Simulation summary

With rev-vdW-DF2, we obtain for one Cl atom filling a single Mo vacancy 1.5 Å beneath the Si-terminated (110) facet of Mo3Si (structural relaxation displaces chlorine from the site) (remark: metastable, as the impurity lies lower away from the site) a h_Cl above the clean-surface top atomic plane of -0.05 Å, a shift of Cl from its lattice site of 1.49 Å, a distance between Cl and the closest Si atom of 2.48 Å, a distance between Cl and the closest Mo atom of 2.65 Å, a Bader charge on Cl of -0.67 e and a largest atomic displacement in the host lattice of 0.33 Å. Calculations on Cl in place of one N atom 2.4 Å below the N-terminated ε-TaN(10-11) surface with rev-vdW-DF2 (remark: metastable, as the impurity lies over 1 eV lower away from the site) yield a h_Cl above the clean-surface top atomic plane of -2.31 Å, a shift of Cl from its lattice site of 0.11 Å, a distance between Cl and the closest Ta atom of 2.24 Å, a distance between Cl and the closest N atom of 2.71 Å, a Bader charge on Cl of -0.93 e and a largest atomic displacement in the host lattice of 0.31 Å. With rev-vdW-DF2, we obtain for a single Cl_Si defect in the first atomic layer of Ni/Si-terminated NiSi(111) (indexed with b < a < c) (remark: metastable, as the impurity lies lower away from the site) a h_Cl above the clean-surface top atomic plane of 0.41 Å, a shift of Cl from its lattice site of 0.57 Å, a distance between Cl and the closest Ni atom of 2.31 Å, a Bader charge on Cl of -0.50 e and a largest atomic displacement in the host lattice of 0.18 Å. Calculations on Cl substituting for one Si atom at a depth of 4.1 Å in Si-terminated NbSi2(10-12) with rev-vdW-DF2 yield a h_Cl above the clean-surface top atomic plane of -4.16 Å, a shift of Cl from its lattice site of 0.06 Å, a distance between Cl and the closest Nb atom of 2.49 Å, a distance between Cl and the closest Si atom of 2.75 Å, a Bader charge on Cl of -0.75 e and a largest atomic displacement in the host lattice of 0.25 Å. With rev-vdW-DF2, we obtain for Cl in place of one Mo atom in the top plane of the stepped Mo(321) surface (Cl relaxes off the site) a h_Cl above the clean-surface top atomic plane of 1.20 Å, a shift of Cl from its lattice site of 1.96 Å, a distance between Cl and the closest Mo atom of 2.48 Å, a Bader charge on Cl of -0.64 e and a largest atomic displacement in the host lattice of 0.18 Å. With rev-vdW-DF2, we obtain for Al/Ru-terminated RuAl(110) with one Ru atom 4.2 Å below the surface replaced by Cl a h_Cl above the clean-surface top atomic plane of -3.67 Å, a shift of Cl from its lattice site of 0.65 Å, a distance between Cl and the closest Al atom of 2.36 Å, a distance between Cl and the closest Ru atom of 2.57 Å, a Bader charge on Cl of -0.86 e and a largest atomic displacement in the host lattice of 0.44 Å. With rev-vdW-DF2, we obtain for a single Cl-for-Al substitution in the terminating Al plane of Al3Ta(110) (structural relaxation displaces chlorine from the site) a h_Cl above the clean-surface top atomic plane of 1.18 Å, a shift of Cl from its lattice site of 1.93 Å, a distance between Cl and the closest Al atom of 2.22 Å, a Bader charge on Cl of -0.80 e and a largest atomic displacement in the host lattice of 0.23 Å. Calculations on atomic Cl on the Al-terminated θ-CuAl2(001) surface (Cl at 1.4 at./nm², strongest binding site) with rev-vdW-DF2 yield a h_Cl above the clean-surface top atomic plane of 2.50 Å, a distance between Cl and the closest Al atom of 2.18 Å and a Bader charge on Cl of -0.82 e.